Task: estimate the MS2 result for cubic Zr₃Ga (Pm3̄m, #221) (lattice fixed to that of Zr₃Sn).
Answer: calculated energy band gap 0.00 eV